Computed values

Cu segregated to the Σ11 (113)[1-10] symmetric tilt GB in face-centred cubic Al (substitutional at Al site, 1.08 solute atoms/nm²) was studied in r2SCAN, where its shortest Cu-Al distance equals 2.62 Å and its expansion normal to the boundary, relative to the clean one equals -0.02 Å.